Calculated properties

Task: estimate the r2SCAN+rVV10 result for the band of the symmetric C-H stretch of CH3 bonded to Si (3 modes per cell) at the reacting site before the step O-SiMe3* + HfCl4 → O-HfCl3* + SiMe3Cl (earlier: SiMe3(NMe2) binds at O-H and loses NMe2 as HNMe2) on α-cristobalite SiO$_{2}$(101) surface with 4.9 single silanol groups per nm² (slab model with a cell area of 1.6 nm²).
Answer: mean length of the stretching bonds 1.095 Å and Cartesian force constant between the bond's two atoms (along the bond) 30.0 eV/Å²

Q: What does r2SCAN+rVV10 give for the (10$\bar{1}$0) face of β-Si$_{3}$N$_{4}$ (4.5 NH$_{2}$ + 4.5 NH per nm²) after adsorption of 1.5 HF per nm² (in-plane supercell area: 1.32 nm2)?
A: The highest occupied level of the slab's upper half (relative to vacuum) is -4.92 eV and the lowest unoccupied level of the slab's upper half (relative to vacuum) is -0.66 eV.

Q: What does r2SCAN give for an O atom (bonded to 3 Ga; 2.30 Å from the defect) at an O vacancy with one H 2.0 Å away (charge -1; as H on metal; the missing O was bonded to 1 In and 2 Ga; the metals nearest to the vacant site are Ga at 1.5 Å, In at 1.6 Å, Ga at 2.3 Å, Ga at 3.3 Å and Zn at 3.6 Å) in amorphous In-Ga-Zn oxide (In:Ga:Zn = 1:4:1) (remark: not checked against measurements; a learned potential made the glass; metals trap two of the electrons, and in HSE06 such forms are almost never as stable as charge +1; without the cell's charged background, about 0.2 eV higher per unit of positive charge; with the core hole its sign may differ)?
A: The initial-state O 1s binding-energy shift (relative to its element's mean in the defect-free film) is 0.66 eV and the initial-state O 1s binding-energy shift (relative to the same atom without the defect) is -0.29 eV.

Q: What does HSE06 on r2SCAN geometries give for an O atom (bonded to 1 In and 3 Zn; to 4 Zn without the defect; 2.13 Å from the defect) at interstitial H (charge -1; as H on metal; nearest metals Zn at 1.5 Å, Zn at 1.8 Å, Zn at 1.9 Å, Zn at 2.9 Å and Zn at 3.4 Å) in amorphous In-Ga-Zn oxide (In:Ga:Zn = 2:1:3) (remark: such values missed their lab check; a learned potential made the glass; usually not the lowest form at this charge; includes a lasting rearrangement of the glass)?
A: The quadrupole coupling C_Q of ¹⁷O is 2.51 MHz.